Computed values

At the r2SCAN+rVV10 level, the (101) facet of Ta5Mn4Rh in P4/mmm (11.8 Å thick film) (remark: doubtful: it includes the strain energy of another functional's geometry) shows a surface energy σ of 2.97 J/m^2. At the HSE06 level, the (010) facet of ordered Ba0.2Sr0.8O in C2/m (3.7 Å thick film) shows a surface energy σ of 0.81 J/m^2. At the r2SCAN level, the (110) facet of TiTaIr2 in P4/mmm (8.2 Å thick film) shows a surface energy σ of 2.70 J/m^2. According to r2SCAN, the (11-20) facet of CaIr2O6 in P-31m (7.9 Å thick film) has a surface energy σ of 1.33 J/m^2. According to PBEsol, the (11-20) surface of Zn2In2O5 in R3m (5.2 Å film) has a surface energy σ of 0.98 J/m^2. According to PET-MAD-S 1.6 (machine-learned potential), the (100) facet of LaZrTe3 in C2/m (12.6 Å thick film) has a surface energy σ of 0.30 J/m^2. According to vdW-DF-cx, the (001) facet of LuNbO4 in C2/m (6.7 Å thick film) (remark: doubtful: it includes the strain energy of another functional's geometry) has a surface energy σ of 1.27 J/m^2. According to PBEsol, the (010) surface of Tl2Te3 in C2/c (6.5 Å film) has a surface energy σ of 0.23 J/m^2. At the HSE03 level, the (001) facet of Ta3Au2 in I4/mmm (22.8 Å thick film) (remark: doubtful: it includes the strain energy of another functional's geometry) shows a surface energy σ of 1.79 J/m^2. According to r2SCAN, the (001) facet of Sc5Sb4Te in I4/m (8.7 Å thick film) has a surface energy σ of 0.56 J/m^2. At the r2SCAN+SOC level, the (10-10) surface of Hf3Zr3AuSb2 in P-62m (20.0 Å film) (remark: doubtful: it includes the strain energy of another functional's geometry) shows a surface energy σ of 1.77 J/m^2. At the PBEsol level, the (0001) facet of hcp Ca (12.8 Å thick film) shows a surface energy σ of 0.51 J/m^2. According to r2SCAN, the (110) facet of Co3AlSi5 in C2/c (9.7 Å thick film) has a surface energy σ of 2.24 J/m^2. At the PBEsol level, the (110) surface of TaNbMoMn in F-43m (8.8 Å film) shows a surface energy σ of 2.96 J/m^2. According to TM, the (100) facet of IrCuZnGa in I-4m2 (3.8 Å thick film) (remark: doubtful: it includes the strain energy of another functional's geometry) has a surface energy σ of 1.86 J/m^2. According to HSE06, the (10-10) surface of Zr2CoGa3 in P63/mmc (9.0 Å film) (remark: doubtful: it includes the strain energy of another functional's geometry) has a surface energy σ of 1.63 J/m^2. According to SCAN, the (010) facet of GaAl2P3 in Cmc21 (10.0 Å thick film) (remark: doubtful: it includes the strain energy of another functional's geometry) has a surface energy σ of 0.92 J/m^2. According to vdW-DF2, the (110) facet of MoPd2Si3 in Pmc21 (9.6 Å thick film) (remark: doubtful: it includes the strain energy of another functional's geometry) has a surface energy σ of 1.30 J/m^2. At the PBEsol level, the (010) facet of Ga2AlAsTe3 in Cm (4.1 Å thick film) shows a surface energy σ of 0.37 J/m^2. At the r2SCAN level, the (001) facet of CaLa2Zn in Immm (18.4 Å thick film) shows a surface energy σ of 0.99 J/m^2. According to GAM, the (101) facet of Hf4FeSi in P4/mcc (4.1 Å thick film) (remark: doubtful: it includes the strain energy of another functional's geometry) has a surface energy σ of 2.49 J/m^2. According to LDA, the (10-10) facet of Zr2N in P-3m1 (11.3 Å thick film) (remark: doubtful: it includes the strain energy of another functional's geometry) has a surface energy σ of 2.66 J/m^2. According to HSE06, the (100) facet of Ag4Cu in P4/nmm (11.4 Å thick film) (remark: doubtful: it includes the strain energy of another functional's geometry) has a surface energy σ of 0.98 J/m^2. At the PBEsol level, the (100) facet of Y3ZnN in Cmcm (3.5 Å thick film) shows a surface energy σ of 1.13 J/m^2. According to rMS-RPBEl, the (110) facet of Ti2WAl in P4/mmm (9.1 Å thick film) (remark: doubtful: it includes the strain energy of another functional's geometry) has a surface energy σ of 2.33 J/m^2. At the r2SCAN level, the (001) facet of K2HgCl4 in C2/m (20.6 Å thick film) shows a surface energy σ of 0.14 J/m^2. According to PET-OMat-S (machine-learned potential), the (11-20) facet of SrLaZn2Si2 in P-3m1 (8.4 Å thick film) has a surface energy σ of 1.03 J/m^2. At the PET-OMAD-S (machine-learned potential) level, the (010) surface of Sr2Bi2O2Se3 in C2/m (6.1 Å film) shows a surface energy σ of 0.82 J/m^2. According to r2SCAN, the (10-10) facet of RbAgF2 in R-3m (3.5 Å thick film) (remark: doubtful: it includes the strain energy of another functional's geometry) has a surface energy σ of 0.22 J/m^2. According to SevenNet-0 (machine-learned potential), the (110) facet of ordered Ti2In0.5Ga0.5 in C2/m (11.4 Å thick film) has a surface energy σ of 1.56 J/m^2. According to r2SCAN+SOC, the (100) facet of SrPd2InSi in P4/nmm (8.7 Å thick film) has a surface energy σ of 0.94 J/m^2. According to r2SCAN, the (11-20) surface of RbScGeCl6 in P312 (6.7 Å film) has a surface energy σ of 0.10 J/m^2.